DFT results

r²SCAN+rVV10 predicts that a regular In–O bond near the a-Al₂O₃/bixbyite In₂O₃(001) interface (0.6 Å into the bixbyite In2O3 from interface 2, total charge 0, reaction: In-O + H2 → In-H + H-O) (remark: one path at one site in one model; the end is hardly a minimum; not checked against measurements) has an energy of the final state relative to the neutral site alone and H2 in the gas of 1.79 eV.